Task: estimate the HSE06 hybrid DFT result for AgLi2NaS2 (P-4m2, tetragonal) (remark: doubtful: it includes the strain energy of another functional's geometry).
Answer: energy relative to the composition-weighted average of NaLiS and AgLiS in their F-43m forms 0.928 meV atom⁻¹